Computed values

Calculations on Al₄CdAs₄Se in R3m with r2SCAN yield a ΔE(VB1–VB2) of 0.00 eV.
With r2SCAN, we obtain for VGe₂ in Fddd a shortest V–Ge bond length of 2.53 Å.
Calculations on IrCaSb₂ in P4/nmm with r2SCAN yield a shortest Ir–Sb bond length of 2.64 Å, a nearest-neighbour Sb–Sb distance of 3.05 Å and a shortest Ca–Sb bond length of 3.23 Å.
Calculations on Al3TiN4 in Pm-3m with r2SCAN yield a CIE L* of 24, an a* value of 6, a CIELAB yellow-blue coordinate b* of -27 and a CIELAB chroma C* of 28.